Simulation summary

## Sr4V4O11 in Pm
r2SCAN+U+rVV10 results
net magnetic moment μ: 0.00 Bohr magnetons per atom

## SnGeO4 in P-42_1m
r2SCANh results
mean atomic volume: 10.5 Å3/atom

## layered perovskite VSr2O4
r2SCAN+U results
shear modulus of elasticity: 74 GPa
E: 186 GPa

## Ti3C in Immm
r2SCAN results
D_calc: 4.42 g/cm3
energy above the lowest-energy combination of other phases: 80 meV/atom
cohesion energy: 5.90 eV/atom
N(EF): 0.90 per eV per atom

## Mn3Ta5 in P4/mmm
PBEsol+DMFT at 600 K with a fixed double counting, paramagnetic results
Eg (DMFT, paramagnetic): 0.0 eV
DMFT quasiparticle mass enhancement m*/mb: 1.13
Sommerfeld coefficient γ per formula unit from DMFT: 7.8 mJ/(mol K²)
highest DMFT-calculated instantaneous local moment along the quantization axis: 1.78 μB
largest PM-state long-lived site magnetic moment along one axis calculated with DMFT: 0.10 μB

## LaIr3Ge2 in P6/mmm, (20-21) surface
r2SCAN results
surface energy: 1.40 J m⁻²

## RbTe4 in Pbcm
HSE06 results
theoretical direct gap Eg^dir: 1.00 eV
theoretical fundamental gap including spin–orbit effects: 0.77 eV

## Cs2As3 in Fmmm
DD-r2SCANH with spin-orbit coupling results
DD-r²SCANH direct–fundamental gap difference Eg,dir − Eg: 0.11 eV

## Cr5GaSe8 in C2/m
r2SCAN results
mean atomic volume: 21.4 Å3/atom

## Ir5FeMg2B2 in P4/mbm
r2SCAN results
highest magnetic moment on any atom: 3.26 μB
magnetization: 0.00 T
absolute spin polarisation at the Fermi level: 0.00 %
energy change from FM to the most stable non-FM ordering: -28 meV per magnetic atom

## AlAsO4 in I4_1md
r2SCAN results
shear modulus of elasticity: 152 GPa
E: 375 GPa

## SnMnF4 in Cmc2_1
r2SCAN+U results
formation energy per atom: -2.67 eV/atom

## CoLaAs2 in P4/nmm
r2SCAN results
net magnetic moment μ: 0.00 Bohr magnetons per atom

## FeMnGe2 in P2_1
r2SCAN results
theoretical band gap Eg: 0.00 eV

## KGeP in P63mc
r2SCAN results
shear modulus of elasticity: 28 GPa
E: 67 GPa

## GaNi3Mn in C2/c, (010) face
r2SCAN results
work function Φ: 4.15 eV

## NbTlSe2 in P-6m2
r2SCAN results
bulk modulus B0: 60 GPa

## NiAsO3 in P-31m
the RPA on the spins' coupling (on r2SCAN+U's orbitals) results
RPA energy gain of ferromagnetic over antiparallel alignment: -8 meV per magnetic atom

## NiCo in R-3m
r2SCAN+DMFT at 600 K with a fixed double counting results
magnetic-ion contribution to the states at the poorer edge of the DMFT gap (0 if there is no gap or a wide band sets it): 0.00 %
DMFT lasting moment m averaged over the Co sites: 0.69 μB

## half-Heusler BiCuMg
r2SCAN results
mean atomic volume: 21.4 Å3/atom

## Al2NiMn in P4/mmm
r2SCAN results
mean atomic volume: 12.7 Å3/atom

## Fe2PrB2 in I4/mmm
r2SCAN+DMFT at 600 K with a fixed double counting, paramagnetic results
remark: 4f levels left out; 4f moments left out
Eg (DMFT, paramagnetic): 0.0 eV
equal-time local moment from DMFT: 1.808 μB
long-time μ_loc (DMFT): 0.55 μB

## KCr3S5 in C2/m
r2SCAN results
net magnetic moment μ: 0.00 Bohr magnetons per atom

## BaSiF6 in R-3m
diffusion Monte Carlo on cohesion (with LDA's fixed nodes, against r2SCAN) results
change in cohesive energy on going from DFT to diffusion QMC: 0.05 eV/atom

## Ni2MgO3 in Immm
r2SCAN results
highest magnetic moment on any atom: 1.59 μB
magnetization: 0.00 T
energy change from FM to the most stable non-FM ordering: -121 meV per magnetic atom

## Sr4SbAsO in I4mm, (110) face
r2SCAN+rVV10 results
surface energy: 0.74 J m⁻²

## Co5B16 in Pmma, (100) face, without spin polarization
r2SCAN results
surface energy: 2.29 J m⁻²

## GaRa2PS5 in Pnma, without spin polarization
r2SCAN+rVV10 results
shear modulus of elasticity: 15.3 GPa
E: 39.1 GPa

## Li2Ta3N5 in C2/m
r2SCAN results
formation energy per atom: -1.30 eV/atom

## VYO3 in Pnma, (001) face
r2SCAN+rVV10 results
surface energy: 1.87 J m⁻²

## BeLi2Cl4 in Pnma, (100) face
r2SCAN results
surface energy: 0.15 J m⁻²

## 2H-GaAs
HSE06 results
theoretical band gap Eg: 1.44 eV
experiment: GaAs (sphalerite, F-43m): band gap = 1.42 eV (298 K)